Computed values

crystal, space group, case, theory, remark, result
Ga2O3 with an amorphous structure, -, "O atom (bonded to 4 Ga; 3.31 Å from the defect) at an O vacancy holding one H (charge +1; as H on metal; the missing O was bonded to 3 Ga; nearest metals Ga at 1.8 Å, Ga at 1.9 Å, Ga at 2.4 Å, Ga at 3.3 Å and Ga at 3.6 Å)", LAK on r²SCAN geometries, "such values missed their lab check; a learned potential made the glass; the sign means little, as η is near 1", C_Q (e²qQ/h) of ¹⁷O 2.53 MHz
cubic diamond (C), -, "Cu(C) center, μ_tot(q = +1) = 2 μB, μ_tot(q = 0) = 3 μB", DD-r²SCAN, "the spin is unsure; from an extrapolated curve; such barriers missed their lab check, and real ones can be far lower", "ΔE_b for hole capture, q = 0 (classical, from potential energy curves along the configuration coordinate) 0.87 eV"
CoSi2, "Fm-3m, #225", Fe(i) center, r²SCAN, -, relaxation volume in a 192-site supercell 2.7 Å^3; nearest defect atom–Si distance 2.39 Å; QTAIM charge of the Fe defect atom -0.09 e
"OH-terminated m-HfO2(-111) (terminal OH: 2.3 nm⁻², bridging OH: 2.3 nm⁻²)", -, "surface O atom (bonded to Mo of the adsorbate; accepting an H bond from O; 1.4 Å above the adsorbate-free surface's top heavy atom) beside the adsorbed product of the step O-H* + MoF6 → O-MoF5* + HF, adsorbed at an areal density of 0.76/nm²", HSE06 ΔSCF on r²SCAN+rVV10 geometries, "its lab check passed, but had no case like this; the product may have lower forms; less sure, as electrons probably drifted into a level that the hole pulls down", O 1s XPS binding energy referred to the vacuum level of the surface before adsorption and calibrated to a single measured peak 537.08 eV; oxygen 1s core-electron binding energy shift (ΔCEBE) from the same level in the substrate 1.89 eV
the Σ25 (710)[001] symmetric tilt grain boundary in diamond-cubic Si, -, -, r²SCAN, "from thin grains and few k-points, so it can be tenths of an eV off; the cell has a built-in field", calculated electronic band gap 1.04 eV
rutile TiO2 with 3 Ga for Ti and 1 interstitial Ga in 16 formula units, -, "lowest arrangement found, stress-free, space group P1, the ideal rutile cell's axes a ≤ b", PBEsol on r²SCAN+rVV10 geometries, this method missed its lab check; the rutile cell can't hold a distortion that may lower it, electronic contribution to the permittivity along a 5.99; electronic dielectric constant ε_∞ along b 5.91; ε_∞ (E ∥ c) 7.17
an interstitial H2 molecule in amorphous In-Ga-Zn oxide (In:Ga:Zn = 4:1:1), -, "mean over sites beside voids, Fermi level at the conduction band minimum, against H2 gas", r²SCAN, a learned potential made the glass; not checked against measurements, formation energy of intact H2 in charge state 0 0.16 eV
Al, "Fm-3m, #225", "(111) cleavage through a layer of substitutional Sb on Al sites, Sb areal density 3.63 nm⁻², i.e. 1 per 4 in-plane primitive cells, uncharged cell, interlayer spacing 2.30 Å at the cut", RPBE on rescaled r²SCAN geometries, the same calculation in r2SCAN missed its lab check, "change in relaxed cleavage energy per antimony atom (energy of segregation from the crystal to the cleaved surface, negative means embrittlement) -1.25 eV; relative change in relaxed work of separation with respect to the pure crystal -46.3 %"
bare C54-TiSi2(001) slab, -, "reaction [C6H6N]* + Hf(NMe2)4 → NMe2* + [C6H6N]Hf(NMe2)3 (Hf(NMe2)4 = tetrakis(dimethylamido)hafnium) at a full inhibitor layer of aniline (bound by aniline → C6H6N* + H*; 4.5 per nm²), A = 1.57 nm², P = 10 Pa", transition-state theory on rev-vdW-DF2//r²SCAN+rVV10, "not checked against measurements; a surface atom is drawn up, over an unknown barrier; an inhibitor lifts off the surface, over an unknown barrier; from a constrained structure, not a true saddle; the slab has a lower form; with estimated vibrations", "log10 of the first-order rate constant for reaction of the adsorbed species, in s⁻¹, at 250 °C -34.7"
parallel bilayer of PtS2 on GaS in AbbA AbC stacking, -, "anion positions in capital letters, lowest plane first, strained to remove the lattice mismatch", optB86b-vdW, not checked against measurements; sensitive to the choice of valence shells, total-energy difference E_tot − E_tot(AbbA BcA) 81.21 meV per unit cell; spacing of the atomic planes bounding the van der Waals gap 3.678 Å
clean AlN(10-10) surface, -, "recoil ejection of Al from the surface, T = 0 K, cell area A = 0.93 nm², E_recoil = 13.92 eV, outward and ⊥ surface, Al bound to 3 substrate N atoms, height −0.21 Å relative to the topmost atom, single trajectory", r²SCAN molecular dynamics, -, Al height change z(5.49 fs) − z(0) 0.54 Å; Al height change z(11.51 fs) − z(0) 1.07 Å; Al height change z(17.22 fs) − z(0) 1.52 Å; Al height change z(25.21 fs) − z(0) 2.05 Å; Al height change z(34.24 fs) − z(0) 2.58 Å; Al height change z(42.66 fs) − z(0) 3.02 Å
polar orthorhombic (Pca21) ZrO2 with Sm on 6.25% of the cation sites and compensating vacancies on 1.56% of the O sites, -, "zero stress, one Zr30Sm2O63 special quasirandom structure (SQS)", PBEsol, not checked against measurements, unit-cell edge length a 5.275 Å; b-axis lattice constant 5.071 Å; c lattice parameter 5.106 Å
electron-induced heterolysis PO(OH) → PO⁺ + OH⁻ in the gas phase, -, -, ωB97M-V//ωB97X-D3(BJ), not checked against measurements, thermochemical onset at 0 K 11.40 eV
"methylated a-SiO2 slab modeling SiOCH, bearing 2.8 Si-CH3 groups and 1.4 OH groups per nm²", -, "tetraisopropoxohafnium adsorbed, A = 1.45 nm² per cell", rev-vdW-DF2//r²SCAN+rVV10, not checked against measurements; one patch of a glass that a learned potential made; the slab may have a lower form, "adsorption energy for molecular (undissociated) adsorption, negative if favourable -1.19 eV"
RuAl, "Pm-3m, #221", Al(i) center, PBEsol, not checked against measurements; its lowest form is Al on Ru's site plus Ru interstitial; uses lower magnetic states in which it wasn't relaxed, effective defect formation energy in the stoichiometric compound at 300 °C 5.56 eV; binding energy of the complex (isolated defects minus complex) for Al on Ru's site and Ru interstitial 1.08 eV
clean TiN(100), -, "reaction [C6H6N]* + Ru(tmm)(CO)3 → [C6H6N]Ru(tmm)(CO)2* + CO (Ru(tmm)(CO)3 = tricarbonyl(trimethylenemethane)ruthenium) at a full inhibitor layer of aniline (bound by aniline → C6H6N* + ½ H2; 4.5 per nm²), less one molecule per cell,, A = 1.78 nm² per cell", r²SCAN+rVV10, not checked against measurements, energy of the adsorbed products relative to the separated reactants 0.87 eV; ΔE_rxn (separated reactants → separated products) 0.98 eV